Crystal  Symmetry  Method  Remark  Result
InNbO4  Pban  PBE  -  theoretical density 6.306 g/cm3; average nearest-neighbor distance 1.947 Å; cell parameter a 5.102 Å; b-axis lattice constant 5.523 Å; cell length c 5.079 Å; avg. NN distance at the In site (4 neighbors) 2.155 Å
TaNb₂CN₂  P6̄m2  PBE  doubtful: it includes the strain energy of another functional's geometry  enthalpy of formation -0.87 eV per atom